Formula, Space group, Theory, Remark, Result
W3Ti, Fm-3m, DFT-r2SCAN, -, enthalpy of formation -0.04 eV/atom
Fe2YSi2, I4/mmm, "r2SCAN+rVV10, for the best-conducting or the mean polarisation", above a zero of ε1 at 1.89 eV that is too damped to count, lowest plasmon energy ħω_p (highest-conductivity or averaged polarization) 16.89 eV